DFT results

compound; symmetry; system; functional; result; experimental value
vacancy-ordered double perovskite Cs₂HfI₆; -; -; DFT (r2SCAN); "ρ_calc 4.878 g/cm^3; mean nearest-neighbor separation 3.142 Å; a-axis length 11.80 Å; average nearest-neighbor distance at the 6-coordinate Hf site 2.848 Å"; a = 11.609 Å (K2PtCl6 type)
Au₃Al₂GaS₆; Cm, No. 8; -; DFT (PBEsol); "ρ_calc 5.818 g/cm^3; mean nearest-neighbor separation 2.303 Å; a-axis length 6.927 Å; lattice parameter b 12.04 Å; cell parameter along the c axis 6.632 Å; conventional unit-cell parameter β 110.7 degrees"; -
TaP; P6̄m2, No. 187; -; DFT (PBEsol); "ρ_calc 11.35 g/cm^3; mean nearest-neighbor separation 2.519 Å; a-axis length 3.285 Å; cell parameter along the c axis 3.316 Å; average nearest-neighbor distance at the 6-coordinate P site 2.519 Å"; TaP (NbAs type, I41md): density 10.9 g/cm³
MoC2; P6222; -; DFT (PBE); "ρ_calc 7.542 g/cm^3; mean nearest-neighbor separation 2.144 Å; a-axis length 4.097 Å; cell parameter along the c axis 5.451 Å; average nearest-neighbor distance at the 10-coordinate C site 2.283 Å"; -
cubic elpasolite Cs₂NaFeF₆; -; -; DFT (PBE); "ρ_calc 4.361 g/cm^3; mean nearest-neighbor separation 2.265 Å; a-axis length 8.873 Å; average nearest-neighbor distance at the 12-coordinate Cs site 3.146 Å"; a = 8.739 Å (elpasolite, metastable high-pressure phase, diffraction)
AuCd; Pnma, No. 62; -; DFT (PBEsol); "ρ_calc 14.11 g/cm^3; mean nearest-neighbor separation 2.891 Å; a-axis length 5.185 Å; lattice parameter b 4.802 Å; cell parameter along the c axis 5.848 Å; average nearest-neighbor distance at the 8-coordinate Cd site 2.939 Å"; AuCd (trigonal, P31m): density 14.02 g/cm³ (298 K, X-ray density, X-ray diffraction)
LiTaO₃; Pnma, No. 62; -; DFT (PBE); "ρ_calc 7.297 g/cm^3; mean nearest-neighbor separation 1.951 Å; a-axis length 5.116 Å; lattice parameter b 8.850 Å; cell parameter along the c axis 4.742 Å; shortest interatomic distance involving Ta 1.919 Å"; LiTaO3 (trigonal, R3c): density 7.454 g/cm³ (298 K, X-ray density)
AlNO₄; I4̄, No. 82; -; DFT (PBEsol); "ρ_calc 2.664 g/cm^3; mean nearest-neighbor separation 1.441 Å; a-axis length 4.531 Å; cell parameter along the c axis 6.375 Å; shortest interatomic distance involving Al 1.784 Å"; -
HfSnO4; Cmmm; at 8 GPa; DFT (r2SCAN); "ρ_calc 8.408 g/cm^3; mean nearest-neighbor separation 2.043 Å; shortest interatomic distance involving Sn 2.033 Å"; -
cubic perovskite MgTiO₃; -; -; DFT (PBEsol); "ρ_calc 3.640 g/cm^3; mean nearest-neighbor separation 2.057 Å; a-axis length 3.799 Å; average nearest-neighbor distance at the 12-coordinate Mg site 2.686 Å"; MgTiO3 (hexagonal, R-3): density 3.85 g/cm³ (298 K)
CrSnS4; Cmmm; -; DFT (PBE); "ρ_calc 3.971 g/cm^3; mean nearest-neighbor separation 2.396 Å; a-axis length 8.172 Å; lattice parameter b 8.210 Å; cell parameter along the c axis 3.727 Å; average nearest-neighbor distance at the 6-coordinate Sn site 2.565 Å"; -
ordered Zr₀.₅Ti₀.₅C; Pmmn, No. 59; -; DFT (PBE); "ρ_calc 5.809 g/cm^3; mean nearest-neighbor separation 2.221 Å; a-axis length 3.202 Å; lattice parameter b 4.554 Å; cell parameter along the c axis 6.396 Å; average nearest-neighbor distance at the 9-coordinate C site 2.554 Å"; -
Cd₃SSe₂; Immm, No. 71; -; DFT (PBE); "ρ_calc 6.443 g/cm^3; mean nearest-neighbor separation 2.794 Å; a-axis length 3.992 Å; lattice parameter b 5.665 Å; cell parameter along the c axis 12.02 Å; average nearest-neighbor distance at the 6-coordinate Cd site 2.830 Å"; -
Hg₂CdTe₃; P3m1, No. 156; -; DFT (PBEsol); "ρ_calc 7.194 g/cm^3; mean nearest-neighbor separation 2.817 Å; a-axis length 4.606 Å; cell parameter along the c axis 11.26 Å; average nearest-neighbor distance at the 4-coordinate Cd site 2.815 Å"; -
InAl2N3; P3m1; -; DFT (PBE); "ρ_calc 4.723 g/cm^3; mean nearest-neighbor separation 1.934 Å; a-axis length 3.254 Å; cell parameter along the c axis 8.082 Å; average nearest-neighbor distance at the 4-coordinate N site 2.006 Å"; -
ilmenite MgSnO₃; -; -; DFT (PBE); "ρ_calc 5.417 g/cm^3; mean nearest-neighbor separation 2.063 Å; a-axis length 5.329 Å; cell parameter along the c axis 14.28 Å; average nearest-neighbor distance at the 6-coordinate Mg site 2.152 Å"; a = 5.25, c = 14.09 Å (ilmenite, X-ray diffraction)
δ-FeSe; -; -; DFT (PBE); "ρ_calc 6.601 g/cm^3; mean nearest-neighbor separation 2.569 Å; a-axis length 3.642 Å; cell parameter along the c axis 5.904 Å; average nearest-neighbor distance at the 6-coordinate Fe site 2.569 Å"; density 6.7 g/cm³ (hexagonal, 298 K), a = 3.62, c = 5.92 Å (NiAs type, 298 K)
BaCaCd₂O₄; P4/mmm, No. 123; -; DFT (PBEsol); "ρ_calc 6.091 g/cm^3; mean nearest-neighbor separation 2.311 Å; a-axis length 4.326 Å; cell parameter along the c axis 6.791 Å; average nearest-neighbor distance at the 8-coordinate Ba site 2.844 Å"; -
NaCu₃O₂; R3̄m, No. 166; -; DFT (PBEsol); "ρ_calc 4.753 g/cm^3; mean nearest-neighbor separation 1.882 Å; a-axis length 5.992 Å"; -
CaSrTi₂O₆; P4mm, No. 99; -; DFT (PBE); "ρ_calc 4.354 g/cm^3; mean nearest-neighbor separation 2.031 Å; a-axis length 3.893 Å; average nearest-neighbor distance at the 12-coordinate Ca site 2.775 Å"; -
LuTlSe₂; R3̄m, No. 166; -; DFT (PBEsol); "ρ_calc 8.314 g/cm^3; mean nearest-neighbor separation 2.911 Å; a-axis length 4.028 Å; cell parameter along the c axis 22.91 Å; average nearest-neighbor distance at the 6-coordinate Lu site 2.801 Å"; a = 4.11, c = 23.22 Å (α-NaFeO2 type)
ZnSe; Fm3̄m, No. 225; -; PBE+D3(BJ); "ρ_calc 6.471 g/cm^3; mean nearest-neighbor separation 2.646 Å; a-axis length 5.291 Å; shortest interatomic distance involving Zn 2.646 Å"; ZnSe (F-43m): density 5.26 g/cm³ (theoretical density)
FeCoPd₂; F4̄3m, No. 216; -; DFT (PBE); "ρ_calc 9.835 g/cm^3; mean nearest-neighbor separation 2.619 Å; a-axis length 6.048 Å; average nearest-neighbor distance at the 8-coordinate Pd site 2.619 Å"; -
fluorite-type PtSn2; Fm-3m; -; DFT (PBEsol); "ρ_calc 10.67 g/cm^3; mean nearest-neighbor separation 2.796 Å; a-axis length 6.457 Å; average nearest-neighbor distance at the 8-coordinate Pt site 2.796 Å"; a = 6.42 Å (fluorite, 298 K)
In₂Y₃Al₃N₈; Pm, No. 6; -; DFT (PBE); "ρ_calc 4.978 g/cm^3; mean nearest-neighbor separation 2.025 Å; a-axis length 6.277 Å; lattice parameter b 3.479 Å; cell parameter along the c axis 10.53 Å; conventional unit-cell parameter β 90.57 degrees"; -
MgCd₅O₆; Cm, No. 8; -; DFT (PBE); "ρ_calc 5.840 g/cm^3; mean nearest-neighbor separation 2.147 Å; a-axis length 18.88 Å; lattice parameter b 3.588 Å; cell parameter along the c axis 5.728 Å; conventional unit-cell parameter β 90.22 degrees"; -
FeAl; Pm3̄m, No. 221; uniaxial strain ε = +2% along [001]; DFT (PBEsol); "ρ_calc 5.927 g/cm^3; mean nearest-neighbor separation 2.471 Å; minimum first-shell coordination distance d_min of Al 2.471 Å; longest Al bond length in the first coordination shell 2.471 Å; mean lateral strain ε_lat -0.653 %"; unstrained FeAl (Pm-3m): density 5.56 g/cm³
B2 YRh; Pm3̄m, No. 221; -; DFT (PBEsol); "ρ_calc 8.206 g/cm^3; mean nearest-neighbor separation 2.932 Å; a-axis length 3.386 Å; average nearest-neighbor distance at the 8-coordinate Rh site 2.932 Å"; a = 3.409 Å
AuCdGe₈; Cmmm, No. 65; -; DFT (PBEsol); "ρ_calc 7.226 g/cm^3; mean nearest-neighbor separation 2.526 Å; a-axis length 5.305 Å; lattice parameter b 12.55 Å; cell parameter along the c axis 6.144 Å; average nearest-neighbor distance at the 4-coordinate Ge site 2.599 Å"; -
SnSiGe2; P3m1; P3m1 order with 25% unlike pairs; DFT (PBEsol); "ρ_calc 4.866 g/cm^3; mean nearest-neighbor separation 2.472 Å"; -
Ti2CN; R-3m; -; DFT (r2SCAN); "ρ_calc 5.139 g/cm^3; mean nearest-neighbor separation 2.139 Å"; -
ordered Sc₀.₇₅Ga₀.₂₅N; R3̄m, No. 166; -; DFT (PBEsol); "ρ_calc 5.035 g/cm^3; mean nearest-neighbor separation 2.198 Å; a-axis length 3.137 Å; cell parameter along the c axis 30.25 Å; average nearest-neighbor distance at the 6-coordinate Ga site 2.161 Å"; -